First-principles data

Q: What does DFT (r2SCAN) give for RbTlS [#160]?
A: The average volume per atom is 34.4 Å³/atom.

Q: What does DFT (r2SCAN) give for LuBiO$_4$ [#13]?
A: The ρ is 9.818 g/cm^3, the average distance from each atom to its closest neighbor is 2.085 Å, the lattice constant a is 5.183 Å, the b-axis lattice constant is 5.414 Å, the cell parameter along the c axis is 5.404 Å and the β (conventional cell) is 92.25 deg.